Computed values

r2SCAN meta-GGA gives diffusion of interstitial fluorine in titanium diboride [P6/mmm] ((001) in-plane diffusion, highest-lying saddle configuration, fluorine neighboured by 2 B and 2 Ti) (remark: rough, from a coarse k-mesh) a relaxation volume of 12.8 Å³.
r2SCAN+rVV10 predicts that a surface F atom (bonded to Hf; 0.5 Å below the adsorbate-free surface's top heavy atom) beside intact adsorbed WF6 on fluorinated monoclinic HfO2(-111), with 18.3 F per nm² (coverage 0.76 per nm²) (remark: the surface is metastable, as it has a lower form; a bond of the surface opens) has a bond length F-Hf of 1.92 Å.
r2SCAN+rVV10 predicts that an S atom (bonded to H and C, and to Al of the surface) of intact adsorbed HexSH on amorphous Al2O3 bearing 7.2 OH groups per square nanometer (0.45 nm⁻² coverage) (remark: one small patch, and a learned potential made the glass; the surface is metastable, as it has a lower form) has a bond length S-H of 1.35 Å, a bond length S-C of 1.82 Å, a bond length S-Al (to the surface) of 2.57 Å and a height above the adsorbate-free surface's top heavy atom of 0.4 Å.
HSE06 on r2SCAN geometries gives an O atom (bonded to 2 In and 2 Zn; to 2 In and 3 Zn without the defect; 3.40 Å from the defect) at interstitial H (charge +1; as a hydroxyl; nearest metals Zn at 2.3 Å, Zn at 2.5 Å, Zn at 2.5 Å, In at 2.6 Å and Zn at 2.7 Å) in amorphous In-Zn oxide (In:Zn = 1:2) (remark: such values missed their lab check; a learned potential made the glass; the sign means little, as η is near 1) a quadrupole coupling C_Q of ¹⁷O of -2.79 MHz.
HSE06 ΔSCF predicts that an Al atom (bonded to 5 O at 1.75 to 1.96 Å; bonded to the added O; 2.8 Å into the amorphous Al2SiO5 from the interface at the Ga face (0001) of GaN) at a Ga dangling bond (backed by three N) with added OH (charge 0; 0.2 Å into the amorphous Al2SiO5 from the interface at the Ga face (0001) of GaN) in a stack of Al2SiO5 on (0001)-oriented GaN (remark: atoms' shifts narrowly missed their lab check; one small model of the interface; the frozen core made Al's shifts 12% off in test molecules) has a core-level Al 2p binding-energy shift (relative to the same atom without the defect) of 0.38 eV.
rev-vdW-DF2//r2SCAN+rVV10 predicts that the removal of one surface atom as SiF2(g) on Si(100)-(2×1), with one Br on each dimer atom, after replacing 5.1 Br per nm² by F (1.18 nm² cell) (remark: not checked against measurements; an upper bound) has a removal energy (at the easiest site found, with any ligands taken from the surface) of 4.13 eV.
r2SCAN on a learned potential's geometries gives an added oxygen atom in amorphous Ni60Nb40 (mean across supercells) (remark: an unconverged hop may be higher; a learned potential made the glass) a mean hop length along the easiest endless path of 1.5 Å.
PBEsol at r2SCAN's lattice gives Al_La–Ge_La in hexagonal lanthanum oxide [P-3m1] (charge -1, C1 but nearly Cs symmetry, local vibrational mode: the highest of 4, mainly a stretch of O-Al) (remark: its lab check passed, but had no case like this) a harmonic wavenumber of 689 cm-1.
HSE06 on r2SCAN+rVV10 geometries gives wurtzite ZnO with Sc on 12.5% of the cation sites and compensating vacancies on 6.25% of the cation sites (stress-free, one quasi-random Zn39Sc6O48 cell, lowest unconstrained path found for polarization reversal in 48 formula units) a calculated band gap (at the transition state) of 3.17 eV.
PBE0-D3(BJ)/SMD//B3LYP-D4 gives the reaction of the F⁻ anion with Si(GeH3)(OH)F–GeH3 (model compound for SiGe) that cleaves the Si–Ge linkage in water (microsolvated by 3 extra waters, 1 mol/L etchant, associative route) (remark: this method missed its lab check; in ωB97M-V/SMD it lies below a neighboring minimum, so is no barrier from that side) a Gibbs energy of the first transition state relative to the separated reactants (Si-F forms, 25 °C) of 24.6 kJ/mol.
r2SCAN meta-GGA gives Sb_Zn in zinc-blende ZnTe (total spin moment of 1 μB in the 0 charge state and 0 μB in the -1 charge state) (remark: such energies were too low in their lab check) a vertical photoionization energy (electron release from charge -1) of 1.11 eV and a vertical emission energy if radiative (hole capture at charge -1) of 0.69 eV.
HSE06 hybrid DFT gives Au on Zn's site in wurtzite ZnO [P63mc] (net spin 0 μB at charge +1 and 1 μB at charge 0) (remark: a lower electronic state was found; one vibration describes it poorly; such values missed their lab check) a Huang Rhys factor (charge +1, from the geometry of charge 0) of 26, an effective phonon energy (charge +1, along the +1/0 configuration coordinate) of 38 meV, a Huang Rhys factor (charge 0, from the geometry of charge +1) of 46 and an effective phonon energy (charge 0, along the +1/0 configuration coordinate) of 41 meV.